- Cu8Fe [I4/mmm, no. 139]: SevenNet-0 (machine-learned potential) (remark: without LO-TO splitting) highest optical phonon frequency at Γ 215 cm-1
- Ca3LaS4 [Cmmm]: r2SCAN-L mean density of states in a window of roughly ±0.2 eV centred on EF 0.273 states/eV per atom